According to ωB97M-V/SMD//B3LYP-D4, Si–O bond cleavage in Si(OSiH₃)F₂-OSiH₃ (a cluster model of SiO₂) by H₂O₂ in aqueous solution with the reagent's O–O bond left intact (3 extra explicit H2O, [etchant] = 1 M, associative pathway) (remark: this method missed its lab check) has a Gibbs energy barrier at 25 °C (largest rise from the reactants or any minimum reached first) of 72.7 kJ/mol, a log10 of the Eyring rate per bond in s⁻¹ (25 °C, 1 mol/L of etchant) of 0.0 and a log10 of the second-order Eyring rate constant per bond in L mol⁻¹ s⁻¹ (25 °C, dilute limit) of 0.0.

At the r2SCAN-D4/SMD//B3LYP-D4 level, the Si–O bond-breaking step in the wet etching of SiO₂ (modeled by the Si(OSiH₃)F₂-OSiH₃ cluster) by aqueous HF with acetic acid (3 additional explicit water molecules, 1 M preassociated etchant, associative pathway) (remark: this method missed its lab check) shows a Gibbs energy barrier at 25 °C (largest rise from the reactants or any minimum reached first) of 36.3 kJ/mol and a log10 of the Eyring rate per bond in s⁻¹ (25 °C, 1 mol/L of preassociated etchant) of 6.4.